First-principles data

- Nb4GaC2 (R-3m): HSE06 density of electronic states g(E) within roughly 0.4 eV on either side of the Fermi level 0.342 states/eV per atom
- monoclinic Co₂AuAgSn₄ (P2/m), neutral cobalt-on-tin antisite defect (next to 2 Ag, 1 Au, 3 Co and 3 Sn), 32 atoms per supercell: PBEsol density of electronic states g(E) within roughly 0.4 eV on either side of the Fermi level 0.674 states/eV per atom, near-E_F spin polarization -9.16 %, total magnetization of the cell 3.188 Bohr magnetons, maximum local spin moment 1.832 Bohr magnetons
- A15 V3Ir (Pm-3n), Pt substituting for Ir, 1 in 8: r2SCAN+SOC density of electronic states g(E) within roughly 0.4 eV on either side of the Fermi level 0.766 states/eV per atom
- orthorhombic Zr₂Zn₃Al₃ (Pmmm): HISS density of electronic states g(E) within roughly 0.4 eV on either side of the Fermi level 0.233 states/eV per atom
- C14 Laves phase BaMg₂, strontium-on-barium substitution, sublattice concentration 1/12: optB88-vdW density of electronic states g(E) within roughly 0.4 eV on either side of the Fermi level 0.825 states/eV per atom
- tetragonal TaRu₅Al₄ (P4/mmm): HISS density of electronic states g(E) within roughly 0.4 eV on either side of the Fermi level 0.360 states/eV per atom
- trigonal Ti₂TaNbC₂ (P3m1), hafnium-on-tantalum substitution (site 1 of 2), 12.5% Hf doping: PBEsol density of electronic states g(E) within roughly 0.4 eV on either side of the Fermi level 0.750 states/eV per atom
- tetragonal AuAg₂In (I-4m2), mercury-on-indium substitution, sublattice concentration 1/8: r2SCAN+D3(BJ) density of electronic states g(E) within roughly 0.4 eV on either side of the Fermi level 0.300 states/eV per atom
- orthorhombic MgCu₂O₃ (Pmmn), gallium-on-magnesium substitution, sublattice concentration 1/8: r2SCAN+D3(BJ)-ATM density of electronic states g(E) within roughly 0.4 eV on either side of the Fermi level 0.392 states/eV per atom
- trigonal Rb₂NbF₆ (P-3m1): r2SCAN density of electronic states g(E) within roughly 0.4 eV on either side of the Fermi level 0.829 states/eV per atom
- BaIr2 (P4332): PBEsol+SOC density of electronic states g(E) within roughly 0.4 eV on either side of the Fermi level 0.607 states/eV per atom
- cubic V₆WGe (Pm-3), neutral vanadium-on-germanium antisite defect, 32 atoms per supercell: r2SCAN density of electronic states g(E) within roughly 0.4 eV on either side of the Fermi level 0.947 states/eV per atom